Calculated properties

glassy Ge–As–Se (30 at.% Ge, 15 at.% As and 55 at.% Se) was studied in DFT (r2SCAN) (remark: a learned potential made the glass), where its static k value equals 12.0.
Within DFT (r2SCAN), amorphous Ge5Se75Te20 (remark: a learned potential made the glass) is found to have a static k value of 13.9.
Within DFT (r2SCAN), glassy SiAlBCaOx (Si:Al:B:Ca = 39:26:18:17) (remark: a learned potential made the glass) is found to have a static k value of 6.04.
glassy AlHfLaOx (Al:Hf:La = 54:36:10) was studied in DFT (r2SCAN) (remark: a learned potential made the glass), where its static k value equals 14.6.
glassy B-Si-O-N (cation ratio B:Si = 50:50, N/(N+O) = 0.08) was studied in DFT (r2SCAN) (remark: a learned potential made the glass), where its static k value equals 3.88.
glassy TaTiHfOx (Ta:Ti:Hf = 51:32:17) was studied in DFT (r2SCAN) (remark: a learned potential made the glass), where its static k value equals 20.0.
glassy P–Se (14 at.% P and 86 at.% Se) was studied in DFT (r2SCAN) (remark: a learned potential made the glass), where its static k value equals 9.19.
Within DFT (r2SCAN), glassy SiLaTiSrOx (Si:La:Ti:Sr = 54:20:20:6) (remark: a learned potential made the glass) is found to have a static k value of 11.2.
Within DFT (r2SCAN), glassy P–Se–S (5 at.% P, 51 at.% Se and 44 at.% S) (remark: a learned potential made the glass) is found to have a static k value of 6.32.
glassy SiKOx (Si:K = 80:20) was studied in DFT (r2SCAN) (remark: a learned potential made the glass), where its static k value equals 5.22.
glassy SiBYOx (Si:B:Y = 52:24:24) was studied in DFT (r2SCAN) (remark: a learned potential made the glass), where its static k value equals 7.11.
Within DFT (r2SCAN), glassy NbHfLaTiOx (Nb:Hf:La:Ti = 40:30:20:10) (remark: a learned potential made the glass) is found to have a static k value of 23.3.
Within DFT (r2SCAN), glassy Si0.441B0.103N0.456:H (32 at.% H, 2.419 g/cm3) (remark: a learned potential made the glass) is found to have a static k value of 7.34.
glassy ZnAlOx (Zn:Al = 67:33) was studied in DFT (r2SCAN) (remark: a learned potential made the glass), where its static k value equals 11.4.
glassy SiBCN (atomic ratio Si:B:C:N = 20:35:30:15, 2.971 g/cm3) was studied in DFT (r2SCAN) (remark: a learned potential made the glass), where its static k value equals 12.5.
Within DFT (r2SCAN), amorphous Hf83Lu17 oxynitride with 50% N (remark: a learned potential made the glass) is found to have a static k value of 25.9.
glassy SnGeWOx (Sn:Ge:W = 54:26:20) was studied in DFT (r2SCAN) (remark: a learned potential made the glass), where its static k value equals 11.9.
glassy SiAlBOx (Si:Al:B = 71:23:6) was studied in DFT (r2SCAN) (remark: a learned potential made the glass), where its static k value equals 4.44.
amorphous Al66B19Zr15 oxide was studied in DFT (r2SCAN) (remark: a learned potential made the glass), where its static k value equals 9.67.
glassy ZnWInOx (Zn:W:In = 70:20:10) was studied in DFT (r2SCAN) (remark: a learned potential made the glass), where its static k value equals 13.8.
Within DFT (r2SCAN), glassy As–Se–S (5 at.% As, 10 at.% Se and 85 at.% S) (remark: a learned potential made the glass) is found to have a static k value of 5.01.
Within DFT (r2SCAN), glassy HfLuZrOx (Hf:Lu:Zr = 52:43:5) (remark: a learned potential made the glass) is found to have a static k value of 17.1.
glassy Zr-La-O-N (cation ratio Zr:La = 68:32, N/(N+O) = 0.15) was studied in DFT (r2SCAN) (remark: a learned potential made the glass), where its static k value equals 26.3.
glassy SiLaSrOx (Si:La:Sr = 56:35:9) was studied in DFT (r2SCAN) (remark: a learned potential made the glass), where its static k value equals 11.5.